{"formula": "C in Si(001) at +3% strain under As at Δμ = −0.1 eV", "xc": "VASP (PBE)", "surface energy per unit area [J m-2]": 0.519, "critical Δμ for surface clearing [eV]": -0.829, "average of the surface stress [N/m]": 1.67, "separation from the nearest phase boundary [eV]": 0.66, "E_seg [eV]": 0.506}
{"formula": "Ge in the Si(001) surface at a strain of −2% and Te chemical potential Δμ = −0.56 eV", "xc": "Our DFT code (LDA)", "surface energy per unit area [J m-2]": 0.925, "critical Δμ for surface clearing [eV]": -1.00, "separation from the nearest phase boundary [eV]": 0.44, "E_seg [eV]": -0.0219}